First-principles data

vdW-DF2 predicts that SO2 on a (2×2)-O overlayer at hcp hollows on Ru(0001), θ_O = 1/4 ML (0.99 intact molecules per nm²) has a shortest bond from adsorbate S to surface Ru of 2.39 Å.
HSE06 ΔSCF on r²SCAN+rVV10 geometries gives a surface Hf atom (bonded to 6 O, and to N of the adsorbate; 3.2 Å below the adsorbate-free surface's top heavy atom) beside intact adsorbed BuNH2 on amorphous HfO2 with 6.7 OH per nm² (coverage 0.84 per nm²) (remark: its lab check passed, but had no case like this; one small patch, and a learned potential made the glass; its calibration, in a metal, may not carry over; less sure for a transition metal in a compound) a core-level Hf 4f7/2 binding energy (from the vacuum level of the adsorbate-free surface, calibrated to one measured line) of 20.72 eV.
RPBE gives a regular Si-O bond near the interface of orthorhombic Hf0.5Zr0.5O2(100) on amorphous SiO2 (0.6 Å into the amorphous SiO2 from interface 1, total charge 0, reaction: among the atoms of Si-O + H2O, a step that breaks Hf-O, Hf-O and O-H and forms Hf-O and O-H) (remark: one path at one site in one model; a more direct path may be much lower; not checked against measurements) an energy of the transition state relative to the neutral site alone and H2O in the gas of 1.51 eV.
binary-encounter-Bethe (BEB) theory on Hartree-Fock orbitals with an ωB97M-V threshold predicts that gaseous Sr(O2CH)2 (name: bis(formato)strontium) (remark: not checked against measurements) has a total electron-impact ionization cross section at 12 eV of 0.215 Å², a total electron-impact ionization cross section at 15 eV of 1.17 Å², a total electron-impact ionization cross section at 20 eV of 3.19 Å², a total electron-impact ionization cross section at 30 eV of 6.80 Å², a total electron-impact ionization cross section at 50 eV of 10.3 Å² and a total electron-impact ionization cross section at 70 eV of 11.4 Å².
ωB97M(2)//PBE0-D3(BJ) gives the gas-phase reaction Al(OSiMe3)3 → Al(OSiMe3)2 + OSiMe3 (remark: not checked against measurements) a bond dissociation enthalpy at 298 K of 560.0 kJ/mol.
r²SCAN with HSE06 band edges gives interstitial Si in rutile TiO2 (P42/mnm) (with the pure elements as reservoirs) (remark: a lower state may be missing; not checked against measurements) a formation energy with Fermi level in mid gap of -5.76 eV and a most stable charge with Fermi level in mid gap of 4 e.
HISS gives an O2_i molecule in a-In-Ga-Zn-O at an In:Ga:Zn atomic ratio of 2:1:1 (next to a cavity, relaxed structure at charge 0: triplet O2 bound to Zn through one O at 2.43 Å, second O not metal-bound, EF at CBM, vs. O2(g)) (remark: a learned potential made the glass; not checked against measurements, and a related check on crystals missed; without dispersion; one site in one model) a formation energy (charge 0) of 0.38 eV, a formation energy (charge -1) of -0.17 eV and a formation energy (charge -2) of -1.36 eV.
r²SCAN predicts that C atom occupying an interstitial site at the asymmetric Σ23 (5 -14 3)/(-5 -13 6) interface between bcc Mo grains misoriented by 40.5° (site 61 of 82, sorted from most to least stable with an ML potential, 0.66 solute atoms nm⁻²) (remark: not checked against measurements) has a segregation energy from its most stable site in bulk Mo (negative if bound) of -0.61 eV.
PBEsol (partly with r²SCAN force constants) + T-matrix gives P on C's site in 4H-SiC (P63mc) (4H polytype, quasi-cubic (k) C site, charge +1) (remark: not checked against measurements; the defect's scattering is probably a little low; a weak resonance can come from the cell's size) a resonant phonon-scattering frequency of 6.7 THz.
PBEsol on r²SCAN+rVV10 geometries gives the Pt(111)/wz-Al0.67Sc0.33N(0001)/Pt(111) heterostructure under short-circuit conditions (16-cation-layer monodomain film, zigzag-chain ordering of the minority cation, abrupt interfaces, face-centered cubic platinum strained to match) (remark: the same calculation in HSE06 missed its lab check) an electron barrier (interface that the polarization points away from) of 1.54 eV, an electron barrier (interface that the polarization points toward) of 1.85 eV, a hole barrier (interface that the polarization points away from) of 1.28 eV and a hole barrier (interface that the polarization points toward) of 0.97 eV.
GGA-PBEsol predicts that an isolated Ti atom on TiN(111) capped with a complete layer of O on the lattice sites of the next N layer (adsorption only, no surface reaction) (remark: the same calculation in r2SCAN+rVV10 missed its lab check; an idealized termination) has a binding energy against the free atom (positive if bound) of 6.33 eV.
ωB97M-V//ωB97X-D3(BJ) predicts that gaseous MnS (name: manganese monosulfide) (remark: a ground state's spin is unsure) has a change in the anion's energy on relaxing from the neutral's geometry of -0.14 eV.
HSE gives a Ta_{Si} center in Si (spin state with total moment 1 μB for defect charge 0 and 2 μB for defect charge -1) (remark: such values missed their lab check) an emission width at 0 K (electron capture at charge 0) of 0.07 eV and an emission width at 0 K (hole capture at charge -1) of 0.07 eV.
r²SCAN predicts that slip along [001] on the (100) plane of FeAl (No. 221) has a slip vector length of 2.844 Å.
PBE0-D3(BJ)//ωB97X-D3(BJ) gives the dissociative (e,2e) reaction of gas-phase SnCl(OH)2 leading to neutral Sn(OH)2 and the Cl⁺ ion (remark: not checked against measurements) a thermochemical threshold energy at 0 K of 14.89 eV.
LAK on r²SCAN geometries predicts that an In atom (bonded to 5 O; 3.21 Å from the defect) at an O vacancy holding one H (charge -1; as H on metal; the missing O was bonded to 1 In and 2 Zn; nearest metals Zn at 1.8 Å, Zn at 2.0 Å, In at 2.2 Å, In at 3.2 Å and Zn at 3.3 Å) in amorphous In-Zn oxide (In:Zn = 1:2) (remark: such values missed their lab check, which had only other elements; a learned potential made the glass; it may ionize in a larger cell; metals trap two of the electrons, and in HSE06 such forms are almost never as stable as charge +1) has a quadrupole coupling C_Q of ¹¹⁵In of 313 MHz.
RPBE gives regular Si-O bonding site near the all-amorphous interface of SiO2 on InGaZnO4 (0.4 Å into the amorphous InGaZnO4 from interface 1, total charge 0, reaction: among the atoms of Si-O + a free H atom, a step that breaks In-O, In-O and Zn-O and forms In-O, Zn-O, Zn-O and O-H) (remark: one path at one site in one model; a more direct path may be much lower; not checked against measurements) an energy of the transition state relative to the neutral site alone and a free H atom of 0.83 eV.
RPBE at r²SCAN's lattice gives the N_{O}-B_{Si} associate in α-quartz SiO2 (charge +1, C1 symmetry, local vibrational mode: the highest of 3) (remark: its lab check passed, but had no case like this) a harmonic wavenumber of 1460 cm-1.
HSE06-D3(BJ)//r²SCAN+rVV10 predicts that the reaction As (adatom) + Sb (top layer) → As (top layer) + Sb (adatom) (an adatom's exchange into the top layer) on GaSb(110) clean surface (1.58 nm² slab cell) (remark: not checked against measurements; a lower path may exist) has an activation barrier of 0.72 eV, a reverse barrier of 0.80 eV and an overall barrier (largest rise from any state to a later one) of 0.72 eV.
one-shot HSE06 on r²SCAN+rVV10 orbitals and geometries predicts that a free-standing (100) film of 5 cation layers cut from non-polar orthorhombic (Pbcn) ZrO2 (indexed on a 5.0 × 5.6 × 5.2 Å cell, bare) (remark: not checked against measurements; the Pbcn crystal isn't quite a minimum; it may have no barrier to the lower form; only metastable; the k-mesh can miss a band edge) has an ionisation energy (mean of both faces) of 8.05 eV, an electron affinity (mean of both faces) of 2.88 eV and a computed band gap (counting any surface states) of 5.17 eV.
r²SCAN+rVV10 predicts that the reaction SiH4(g) → SiH3* + H* (dissociative adsorption; SiH3 goes to the Sn atom and H to the Si atom) at the two atoms of one dimer (bare Si and bare Sn) on clean Si(001)-(2×1) surface (2.36 nm² slab cell) (remark: not checked against measurements) has an adsorption energy before reaction (negative if bound) of -0.47 eV and a reaction energy (from the separated reactants to the product) of -1.64 eV.
r²SCAN-D4/SMD//B3LYP-D4 gives the aqueous cleavage of the Sc-O bond of Sc(OH)2(H2O)-OSc(OH)2(H2O) (a cluster model of Sc2O3) by F⁻ (3 further explicit waters, etchant at 1 mol/L, a path on which the metal first binds the new group) (remark: this method missed its lab check; includes the metal's uptake of water; the metal may hold too few waters; forms with a further bridge, which can be much lower, were left out) a Gibbs energy of the reactant complex relative to the separated reactants (25 °C) of -47.4 kJ/mol, a Gibbs energy of the first transition state relative to the separated reactants (Sc-F forms, 25 °C) of -12.6 kJ/mol, a Gibbs energy of the intermediate relative to the separated reactants (with the bond whole and a new group other than water on the metal, 25 °C) of -83.3 kJ/mol, a Gibbs energy of the second transition state relative to the separated reactants (Sc-O breaks, 25 °C) of -43.7 kJ/mol and a Gibbs energy of the product complex relative to the separated reactants (25 °C) of -46.7 kJ/mol.
PBE0-D3(BJ)//ωB97X-D3(BJ) predicts that the gas-phase oxidative addition WCp2 + SiH4 → WH(SiH3)Cp2 (remark: the same calculation in ωB97M-V missed its lab check on transition metals' reaction enthalpies; strong spin-orbit coupling is left out) has a reaction enthalpy at 298 K of -194.8 kJ/mol.
harmonic transition-state theory on rev-vdW-DF2 predicts that the reaction Ir(Me-amd)* → Ir* + Me-amd* on Al/Ir-terminated IrAl(110) (Me-amd: N,N'-dimethylacetamidinate) (remark: this method missed its lab check on barriers) has a log10 of the forward rate constant in s⁻¹ (200 °C) of 6.3, a log10 of the forward rate constant in s⁻¹ (300 °C) of 7.1, a log10 of the forward rate constant in s⁻¹ (400 °C) of 7.7 and a log10 of the backward rate constant in s⁻¹ (300 °C, per site at unit coverages) of 10.3.